Calculated properties

1. MnP-type PdGe, uniaxial strain ∥ [100]: +1%: PW91 density of states within about 0.2 eV of the Fermi energy 0.278 states/eV per atom
2. YPd2Si2 (I4/mmm): r²SCAN+rVV10 density of states within about 0.2 eV of the Fermi energy 0.456 states/eV per atom
3. Co3NiC2 (Pm): DFT (LDA) density of states within about 0.2 eV of the Fermi energy 0.597 states/eV per atom
4. LaIrGe3 (I4mm), at the lattice parameters of LaFeGe3: DFT-PBEsol density of states within about 0.2 eV of the Fermi energy 0.285 states/eV per atom, isotropically averaged Drude plasma energy 4.011 eV, Drude ħω_p (ab-plane component) 3.872 eV, c-axis Drude plasma frequency 4.275 eV, product of resistivity and electron mean free path, averaged over directions 19.49 10⁻¹⁶ Ω m², ρ0λ within the basal plane 21.55 10⁻¹⁶ Ω m²